DFT results

1. amorphous SiCN:H dielectric whose H atomic fraction is 39% (represented by Si36N22C28H54), reaction Si-H + H2S → Si-SH + H2 of one molecule with one Si-H bond, at one 1.5 Å bond picked for a low product, with the attacked Si bonded to 1 H, 1 N and 2 C, and the leaving H to 1 Si: r2SCAN+rVV10 (remark: not checked against measurements; the glass is a bond-switching model) encounter complex energy relative to the infinitely separated molecule and glass -0.44 eV
2. SiBCN (amorphous, 8 at% H, model formula Si28B24N54C8H10), reaction Si-C + HBr → Si-Br + H-C of one molecule with one Si-C bond, one bond chosen for a low TS, 1.93 Å long, coordination 3 N + 1 C at the attacked Si and 2 B + 2 Si at the leaving C, angles to the bond at that C 95°, 112°, 129°: PBE0-D3(BJ) on r2SCAN+rVV10 geometries (remark: not checked against measurements; the glass is a bond-switching model; this glass's gap and easiest reactions may be those of defects) encounter complex energy relative to the infinitely separated molecule and glass -0.61 eV